Computed values

| Formula | Symmetry | System | Functional | Result |
|---|---|---|---|---|
| SnGe3S2Te2 | Cm | - | PBEsol | cell parameter a 6.997 Å; lattice parameter b 4.031 Å; lattice parameter c 13.63 Å; volumetric mass density 5.757 g/cm3; nearest-neighbor distance averaged over all atoms 2.734 Å; mean Te–neighbor distance (3 nearest neighbors) 2.817 Å |
| IrCo3Ni4 | No. 12 | - | PBEsol | cell parameter a 16.78 Å; lattice parameter b 2.513 Å; lattice parameter c 4.308 Å |
| PtPdSi2 | No. 11 | - | r2SCAN | cell parameter a 5.579 Å; lattice parameter b 3.561 Å; lattice parameter c 6.024 Å |
| HfTiCu3 | No. 129 | - | r2SCAN | cell parameter a 3.189 Å; lattice parameter c 14.32 Å; volumetric mass density 9.514 g/cm3; nearest-neighbor distance averaged over all atoms 2.610 Å; shortest interatomic distance 2.545 Å |
| Mg3ZnGe2O8 | No. 166 | In substituting for Ge, 1 of 4 replaced | r2SCAN | cell parameter a 5.923 Å; lattice parameter c 14.48 Å; doped-site bond distance d_avg, averaged over the 4 nearest neighbours 2.028 Å; change in average atomic volume 3.739 % |
| LuZn2 | No. 74 | - | r2SCAN | cell parameter a 4.359 Å; lattice parameter b 6.828 Å; lattice parameter c 7.460 Å; volumetric mass density 9.147 g/cm3; nearest-neighbor distance averaged over all atoms 2.671 Å; shortest interatomic distance 2.515 Å |
| Sr3CaIrO6 | No. 167 | P substituting for O, 1 of 24 replaced | r2SCAN | cell parameter a 9.808 Å; lattice parameter c 11.59 Å; mean nearest-neighbor distance d_NN of the dopant site 2.197 Å; change in average atomic volume 2.846 % |
| AuAg2S2 | No. 139 | Se substituting for S, 1 of 10 replaced | r²SCAN+D3(BJ) | cell parameter a 3.631 Å; lattice parameter c 15.46 Å; doped-site bond distance d_avg, averaged over the 5 nearest neighbours 2.595 Å; change in average atomic volume 1.191 % |